compound  space group  theory  result
trigonal BaSr2O3  P-3m1  r²SCAN  Vzz at the Ba nucleus -9.58 ×10²¹ V/m²; (Vxx − Vyy)/Vzz at the Ba site 0.00; Ba quadrupolar coupling constant CQ (absolute value) 54.6 MHz; highest Ba NQR frequency 27.3 MHz; Vzz at the Sr nucleus 1.84 ×10²¹ V/m²; (Vxx − Vyy)/Vzz at the Sr site 0.00
rhombohedral BaSrCuAl  R3m  r2SCAN+rVV10  interband contribution to ε2 at 3 eV 2.8; interband contribution to ε2 at 5 eV 2.6